{"formula": "otherwise hydrogen-terminated Si(001) 2x1 surface with rebonded SB-type steps", "case": "reaction GeCl2(g) → GeCl2* (addition to dangling bonds; the Ge atom bridges the two sites) at two neighbouring rebonded atoms at a step's foot (bare Si and bare Si), lateral cell area of 4.73 nm²", "xc": "HSE06-D3(BJ)//r2SCAN+rVV10", "remark": "not checked against measurements; other bonds change too", "reaction energy from separated reactants to product [eV]": -2.29}
{"formula": "bare TiN(100) slab", "case": "reaction SiPh(OMe)3 → SiPh(OMe)2* + OMe* (SiPh(OMe)3 = trimethoxy(phenyl)silane), slab cell with a surface area of 1.16 nm²", "xc": "optB88-vdW//r2SCAN+rVV10", "remark": "not checked against measurements", "reaction energy to the adsorbed products, relative to the separated reactants [eV]": -1.82}
{"formula": "Ru(C2H5)* → Ru(C2H4)* + H* on Ru(10-15)", "xc": "optB88-vdW//rev-vdW-DF2", "remark": "this method puts whole depositions too far uphill", "reaction energy relative to isolated adsorbed species, without coadsorbate interactions [eV]": -0.39}
{"formula": "H transfer from adsorbed SiH3F to the Mo/Si-terminated tetragonal MoSi2(110) surface to give SiH2F* and H*", "xc": "r2SCAN+rVV10//rev-vdW-DF2", "remark": "not checked against measurements", "reaction energy relative to isolated adsorbed species, without coadsorbate interactions [eV]": 0.08}
{"formula": "decomposition CH3CCH* → CH2CCH* + H* over Si-terminated PtSi(011), indexed with b < a < c", "xc": "RPBE//rev-vdW-DF2", "remark": "not checked against measurements", "reaction energy relative to isolated adsorbed species, without coadsorbate interactions [eV]": 0.44}
{"formula": "amorphous Ta2O5 with 4.7 OH per nm²", "case": "reaction O-H* + Ru(EtCp)(NC4H4) → O-Ru(EtCp)* + pyrrole (Ru(EtCp)(NC4H4) = (ethylcyclopentadienyl)(pyrrolyl)ruthenium), 1.27 nm² cell", "xc": "rev-vdW-DF2//r2SCAN+rVV10", "remark": "not checked against measurements; one patch of a glass that a learned potential made; the slab has a lower form", "reaction energy to the adsorbed products, relative to the separated reactants [eV]": -0.95, "ΔE_rxn (separated reactants → separated products) [eV]": 0.06, "E(separated products) − E(separated reactants), with the surface annealed [eV]": -0.19, "energy of desorption of the volatile product [eV]": 1.01}
{"formula": "reaction RhCp(CO)2* → Rh(cyclo[CCHCHCHCH])(CO)2* + H* on Rh(211)", "xc": "RPBE//rev-vdW-DF2", "remark": "this method puts whole depositions too far uphill; a bond is so stretched that an adsorbate may be little more than its pieces", "reaction energy relative to isolated adsorbed species, without coadsorbate interactions [eV]": 0.30}
{"formula": "the reaction Al(C2H5)3I* → Al(C2H5)3* + I* on Al-terminated θ-CuAl2(001)", "xc": "RPBE//rev-vdW-DF2", "remark": "this method puts whole depositions too far uphill", "reaction energy relative to isolated adsorbed species, without coadsorbate interactions [eV]": 0.07}
{"formula": "amorphous Al2O3 with 7.2 OH/nm²", "case": "reaction O-H* + Hf(OtBu)4 → O-Hf(OtBu)3* + tBuOH (Hf(OtBu)4 = tetrakis(tert-butoxo)hafnium), slab cell with a surface area of 2.22 nm²", "xc": "rev-vdW-DF2//r2SCAN+rVV10", "remark": "not checked against measurements; one patch of a glass that a learned potential made; other bonds change too; the slab has a lower form", "reaction energy to the adsorbed products, relative to the separated reactants [eV]": -1.78, "ΔE_rxn (separated reactants → separated products) [eV]": -1.18, "energy of desorption of the volatile product [eV]": 0.60}
{"formula": "hydroxylated monoclinic HfO2(-111), with 2.3 terminal OH and 2.3 bridging OH per nm²", "case": "reaction aniline → NHPh* + H* (by N-H scission), 1.31 nm² cell", "xc": "r2SCAN+rVV10", "remark": "not checked against measurements; the reference surface relaxed to a lower form; the surface rearranged as it relaxed", "ΔEr for forming the adsorbed products from the non-interacting reactants, with the surface annealed [eV]": -0.99}
{"formula": "W (110), bare", "case": "reaction C2H5S* → C2H5* + S* at a full inhibitor layer of ethanethiol (bound by EtSH → C2H5S* + ½ H2; 6.1 per nm²), slab cell with a surface area of 1.48 nm²", "xc": "rev-vdW-DF2//r2SCAN+rVV10", "remark": "r2SCAN+rVV10 missed its lab check on layers' densities and losses; other bonds change too; the products may lie far above their lowest places", "energy of reaction to the adsorbed products [eV]": -0.27}
{"formula": "the reaction MoO(NH3)Cl4* → MoO(NH3)Cl3* + Cl* on Mo/N-terminated β-Mo2N(001)", "xc": "rev-vdW-DF2", "remark": "this method puts whole depositions too far uphill", "reaction energy relative to isolated adsorbed species, without coadsorbate interactions [eV]": -2.38}
{"formula": "the reaction AlH(N(CH3)2)* → AlH* + N(CH3)2* on Mo(110)", "xc": "optB88-vdW//rev-vdW-DF2", "remark": "this method puts whole depositions too far uphill; a bond is so stretched that an adsorbate may be little more than its pieces", "reaction energy relative to isolated adsorbed species, without coadsorbate interactions [eV]": 0.01}
{"formula": "decomposition step of surface-bound cyclic CH2CH2CH2CH2CH2CH2CHCH to cyclic CH2CH2CH2CHCH2CH2CHCH plus adsorbed H on Ir(211)", "xc": "optB88-vdW//rev-vdW-DF2", "remark": "not checked against measurements", "reaction energy relative to isolated adsorbed species, without coadsorbate interactions [eV]": -0.26}
{"formula": "bare Cu(111)", "case": "reaction C6H13S* + H2O → HexSH + OH* at a full inhibitor layer of hexanethiol (bound by HexSH → C6H13S* + ½ H2; 6.1 per nm²), 1.48 nm² cell", "xc": "r2SCAN+rVV10", "remark": "this method missed its lab check on layers' densities and losses", "reaction energy to the adsorbed products, relative to the separated reactants [eV]": 1.18, "ΔE_rxn (separated reactants → separated products) [eV]": 1.88, "energy of desorption of the volatile product [eV]": 0.71}
{"formula": "amorphous SiO2 with a methylated surface, used as a model of SiOCH, having 2.8 Si-CH3 and 1.4 OH per square nanometer", "case": "reaction O-H* + AlMe2(OiPr) → O-AlMe2* + iPrOH (AlMe2(OiPr) = isopropoxodimethylaluminium), slab cell with a surface area of 1.45 nm²", "xc": "rev-vdW-DF2//r2SCAN+rVV10", "remark": "not checked against measurements; one patch of a glass that a learned potential made; the slab may have a lower form", "reaction energy to the adsorbed products, relative to the separated reactants [eV]": -1.84, "ΔE_rxn (separated reactants → separated products) [eV]": -0.51, "energy of desorption of the volatile product [eV]": 1.33}